Within rigid-ion Morse (force field), MgZn3O4 in Amm2 is found to have an average volume per atom of 12 Å3/atom.